- As2 Nd1 O2 Y1 Zn2 (space group R3m, no. 160): r²SCAN (remark: 4f moments left out) total magnetic moment per atom 0.00 Bohr magnetons per atom
- In1 O10 Sr2 Tl1 V2 (space group P-1, no. 2): r²SCAN total magnetic moment per atom 0.00 Bohr magnetons per atom
- Cs2In2SiSe6 (space group I4/mcm): HSE06 total magnetic moment per atom 0.00 Bohr magnetons per atom
- W7Re2B4C7 (space group P3m1): r²SCAN total magnetic moment per atom 0.00 Bohr magnetons per atom
- Te3 Ti2 (space group R-3, no. 148): r2SCAN+rVV10 (remark: the magnetic order is undecided) total magnetic moment per atom 0.17 Bohr magnetons per atom
- Cu2V4O11 (space group C2/m): r2SCAN+U total magnetic moment per atom 0.00 Bohr magnetons per atom
- AgScHfSe2S2 (space group P4122): HSE06 total magnetic moment per atom 0.00 Bohr magnetons per atom
- K2 Mo3 Te4 (space group Pm-3m, no. 221): r²SCAN total magnetic moment per atom 0.00 Bohr magnetons per atom
- Ag1 As1 Ba2 Li2 Te2 (space group P3m1, no. 156): r2SCAN+rVV10 total magnetic moment per atom 0.00 Bohr magnetons per atom
- Cs6 Ga4 Li1 Nb1 S12 (space group C2, no. 5): r²SCAN total magnetic moment per atom 0.00 Bohr magnetons per atom
- F14 V3 (space group P2<sub>1</sub>/c, no. 14): r2SCAN+rVV10 (remark: the magnetic order is undecided) total magnetic moment per atom 0.06 Bohr magnetons per atom
- Pd1 Sc1 Tb1 (space group I4<sub>1</sub>/amd, no. 141): r²SCAN (remark: 4f moments left out) total magnetic moment per atom 0.00 Bohr magnetons per atom
- Cs2 Hf1 Li2 S4 (space group P4<sub>2</sub>/mcm, no. 132): r²SCAN total magnetic moment per atom 0.00 Bohr magnetons per atom
- TlAuS2 (space group Pmmm): HSE06 total magnetic moment per atom 0.00 Bohr magnetons per atom
- Ru7 Sb8 Sr4 (space group Pmma, no. 51): r²SCAN total magnetic moment per atom 0.00 Bohr magnetons per atom
- HfAl2 (space group I41/amd): r²SCAN total magnetic moment per atom 0.00 Bohr magnetons per atom
- Br3 F5 Pt2 (space group P-1, no. 2): rev-vdW-DF2 total magnetic moment per atom 0.00 Bohr magnetons per atom
- Ir5 Sn7 (space group I4mm, no. 107): r²SCAN total magnetic moment per atom 0.00 Bohr magnetons per atom
- Al1 B1 Mg1 O24 Si10 (space group P1, no. 1): r²SCAN total magnetic moment per atom 0.00 Bohr magnetons per atom
- ScAl3N4 (space group Pm-3m): HSE06 total magnetic moment per atom 0.00 Bohr magnetons per atom
- Mg14InPb (space group P4/mmm): r²SCAN total magnetic moment per atom 0.00 Bohr magnetons per atom
- F2 In2 Mg6 O18 Sb2 Zn5 (space group I-4, no. 82): r²SCAN total magnetic moment per atom 0.00 Bohr magnetons per atom
- Cs1 Sb1 Se2 (space group C2/c, no. 15): r²SCAN total magnetic moment per atom 0.00 Bohr magnetons per atom
- Zn3MoN4 (space group Pmn21): HSE06 total magnetic moment per atom 0.00 Bohr magnetons per atom